Simulation summary

* AgCuO₂ in Pmna: HSEsol+SOC (remark: doubtful: it includes the strain energy of another functional's geometry) energy difference ΔE with respect to the Pmmm phase 36.86 meV atom⁻¹